First-principles data

## KNaS (space group Pnma)
DFT (PBEsol) results
softest optical mode frequency at q = 0 (negative if unstable): 79.21 1/cm
mean clamped-ion dielectric constant: 3.688
orientationally averaged refractive index in the long-wavelength limit: 1.920

## orthorhombic Si₄Ti₃W (space group Pmmm, #47)
DFT (PBE) results
softest optical mode frequency at q = 0 (negative if unstable): 46.95 1/cm

## CoPtSi2 (space group Pmm2)
PET-OMat-S (machine-learned potential) results
softest optical mode frequency at q = 0 (negative if unstable): 126.9 1/cm

## tetragonal AlN₃Sc₂ (space group I4/mmm, #139), +2.4% biaxial strain in the (110) plane
PET-OMat-S+D3(BJ) (machine-learned potential) results
softest optical mode frequency at q = 0 (negative if unstable): -133.4 1/cm

## hexagonal C₂SiTa (space group P6₃mc, #186)
DFT (PBE) results
softest optical mode frequency at q = 0 (negative if unstable): 58.66 1/cm

## trigonal SSiSr₃ (space group P3m1, #156)
MACE-MPA-0 (machine-learned potential) results
softest optical mode frequency at q = 0 (negative if unstable): 42.66 1/cm

## YGaAl2N4 (space group C2/m)
DFT (PBEsol) results
softest optical mode frequency at q = 0 (negative if unstable): 116.6 1/cm
mean clamped-ion dielectric constant: 7.676
orientationally averaged refractive index in the long-wavelength limit: 2.771

## tetragonal ordered InP₀.₅As₀.₅ (space group P4̄m2, #115), +3.6% shear strain between [110] and [001]
PET-OMAD-S (machine-learned potential) results
softest optical mode frequency at q = 0 (negative if unstable): 57.01 1/cm